DFT-r2SCAN predicts that a platinum-on-silver substitution (next to 1 Ag, 7 Cu and 4 Sn) in monoclinic AuAg$_3$Cu$_8$Sn$_4$ (Cm, no. 8) (substitution level 1/6) has an electronic density of states near the Fermi level (within about 0.4 eV) of 0.282 states/eV per atom.

DFT (LDA) gives a neutral Al vacancy (next to 6 Al, 3 Co and 3 Cu) in CoNiCu2Al6 (P3m1) (30-atom cell) an electronic density of states near the Fermi level (within about 0.4 eV) of 0.317 states/eV per atom.

vdW-DF2 predicts that a neutral titanium-site vacancy in rhombohedral Ti$_2$CN (R-3m, no. 166) (simulation box of 28 atoms) has an electronic density of states near the Fermi level (within about 0.4 eV) of 0.220 states/eV per atom.

DFT-r2SCAN gives a neutral Li interstitial in Sn4Ge5Si5 (P1) (28-atom cell) (remark: doubtful) an electronic density of states near the Fermi level (within about 0.4 eV) of 0.160 states/eV per atom.

DFT-PBE predicts that orthorhombic PbSiGe$_6$ (Amm2, no. 38) has an electronic density of states near the Fermi level (within about 0.4 eV) of 0.114 states/eV per atom and an energy of mixing ΔE$_{mix}$ (reference states: SiGe$_3$ and PbGe$_3$, both in space group Cmcm) of 52.75 meV/atom.

DFT (LDA) predicts that hcp Rh has an electronic density of states near the Fermi level (within about 0.4 eV) of 1.703 states/eV per atom.

DFT-PBE gives a niobium-on-iridium substitution in trigonal IrTe$_2$ (with 25% niobium) an electronic density of states near the Fermi level (within about 0.4 eV) of 0.369 states/eV per atom.

DFT (LDA) gives B substituting for Al (next to 1 Ag and 11 Al) in AgAl5 (P2/m) (1 in 30) an electronic density of states near the Fermi level (within about 0.4 eV) of 0.348 states/eV per atom.

DFT-r2SCAN predicts that a neutral titanium-site vacancy in cubic TiNbCo$_4$ (F-43m, no. 216) (simulation box of 24 atoms) has an electronic density of states near the Fermi level (within about 0.4 eV) of 1.207 states/eV per atom, a spin polarization near the Fermi level of -14.61 % and a highest spin magnetic moment among all atomic sites of 1.675 μB.

rSCAN gives a neutral molybdenum-site vacancy in orthorhombic ordered W$_{0.5}$Mo$_{0.5}$Si$_2$ (Cmmm, no. 65) (simulation box of 36 atoms) an electronic density of states near the Fermi level (within about 0.4 eV) of 0.123 states/eV per atom.

LDA (VWN) gives HfTa2Mo3C6 (Pm) an electronic density of states near the Fermi level (within about 0.4 eV) of 0.406 states/eV per atom.

DFT-PBEsol predicts that a neutral C vacancy in TaNbC2 (R-3m) (28-atom cell) has an electronic density of states near the Fermi level (within about 0.4 eV) of 0.357 states/eV per atom.

DFT-PBE gives a neutral hydrogen interstitial in tetragonal TiTaCo$_6$ (P4/mmm, no. 123) (simulation box of 32 atoms) an electronic density of states near the Fermi level (within about 0.4 eV) of 1.015 states/eV per atom.

AM05 predicts that a tin-on-aluminum substitution in trigonal ordered Ga$_{1.5}$Al$_{0.5}$NAs (P3m1, no. 156) (substitution level 1/4) has an electronic density of states near the Fermi level (within about 0.4 eV) of 0.129 states/eV per atom.

DFT-r2SCAN gives Pt substituting for Au in Zr2Au (I4/mmm) (1 in 9) (remark: doubtful: the average over energy may be far from the value at the Fermi level itself, and can even change the other way) an electronic density of states near the Fermi level (within about 0.4 eV) of 0.589 states/eV per atom.

DFT-PBE gives TaNb5C2N4 (Cm) an electronic density of states near the Fermi level (within about 0.4 eV) of 0.257 states/eV per atom and an energy of mixing ΔE$_{mix}$ (reference states: Ta$_3$CN$_2$ and Nb$_3$CN$_2$, both in space group Amm2) of -3.825 meV/atom.

revTPSS predicts that a niobium-on-titanium substitution in rock-salt TiN (with 12.5% niobium) has an electronic density of states near the Fermi level (within about 0.4 eV) of 0.401 states/eV per atom.

DFT-PBE gives a neutral magnesium-on-hafnium antisite defect in orthorhombic MgHfB$_4$ (Pmmm, no. 47) (simulation box of 24 atoms) an electronic density of states near the Fermi level (within about 0.4 eV) of 0.178 states/eV per atom.

DFT-PBEsol predicts that a hafnium-on-titanium substitution in cubic TiAg$_3$ (Pm-3m, no. 221) (with 25% hafnium) (remark: doubtful) has an electronic density of states near the Fermi level (within about 0.4 eV) of 1.136 states/eV per atom and a M$_{tot}$ per cell of 6.564 μB.

DFT-r2SCAN gives a neutral carbon-site vacancy in cubic InC (Fm-3m, no. 225) (simulation box of 32 atoms) an electronic density of states near the Fermi level (within about 0.4 eV) of 0.486 states/eV per atom.

DFT-r2SCAN predicts that trigonal NbSi$_3$C$_4$ (P3m1, no. 156) (remark: doubtful: the average over energy may be far from the value at the Fermi level itself, and can even change the other way) has an electronic density of states near the Fermi level (within about 0.4 eV) of 0.235 states/eV per atom.

rev-vdW-DF2 gives a chlorine-on-tellurium substitution (site 1 of 3) in trigonal Hf$_2$ZrSe$_3$Te$_3$ (P3m1, no. 156) (with 8.33% chlorine) (remark: doubtful) an electronic density of states near the Fermi level (within about 0.4 eV) of 0.226 states/eV per atom.

DFT-r2SCAN predicts that monoclinic VTiSi$_4$ (C2/m, no. 12) has an electronic density of states near the Fermi level (within about 0.4 eV) of 0.402 states/eV per atom.

RPBE predicts that hexagonal MgCo$_6$Ge$_6$ (P6/mmm, no. 191) has an electronic density of states near the Fermi level (within about 0.4 eV) of 0.548 states/eV per atom.